* a 6-atom Cu cluster on bare rutile TiO2(110), lowest form found, unreacted with the surface: r2SCAN+rVV10 (remark: this method missed its lab check; depends on the slab's thickness) per-atom dissociation energy of the supported cluster into isolated adatoms 0.77 eV, dissociation energy for loss of one atom as an isolated adatom 0.63 eV, E_f/atom, referenced to the bulk metal 1.26 eV, Eb = (E_slab + n E_atom − E_cluster/slab)/n 2.87 eV, dissociation energy into adsorbed 4-atom and 2-atom clusters 1.38 eV, dissociation energy into adsorbed 3-atom and 3-atom clusters 1.46 eV
* hydrogenated amorphous silicon carbonitride (SiCN:H) with 39% H (modelled as Si36N22C28H54), reaction Si-N + H2S → Si-SH + H-N of one molecule with one Si-N bond, at one 1.79 Å bond picked for a low product, with the attacked Si bonded to 4 N, and the leaving N to 3 Si at angles of 112° and 127° to the bond, at the transition state: r2SCAN+rVV10 (remark: the glass is a bond-switching model) partial-Hessian imaginary frequency (remaining host atoms fixed) 1261 1/cm, separation between the Si under attack and the departing N 1.94 Å, r(Si_attacked–S_molecule) 2.38 Å, distance between the attacking molecule's sulfur and the transferring hydrogen 1.67 Å, distance between the leaving N and the transferred H 1.38 Å
* indium gallium zinc oxide (InGaZnO₄) [P2/m], V_Zn center, ordered-cation model, N↑ − N↓ equivalent to 1 μB at q = +1 and 0 μB at q = 0: HISS + one-dimensional multiphonon theory with HSE06 coupling (remark: one charge is never the lowest (negative U); other routes probably dominate; such values missed their lab check badly, and real capture can be far faster) σn (direct multiphonon, 300 K, q = +1) 1.3e-15 cm²
* monoclinic hafnium(IV) oxide [P2₁/c], V_Hf center, charge -3, spin 1/2, about C1 symmetry, nucleus: Hf with 7 O at 1.95 to 2.28 Å, 4.65 Å from the atom with the most spin: DD-PBE0 on HSE06 geometries (remark: this charge is never the stable one; the isotropic part lacks core polarization) Hf-177 isotropic HFCC 1.65 MHz, ¹⁷⁷Hf anisotropic hyperfine parameter b (A∥ = a + 2b) 0.27 MHz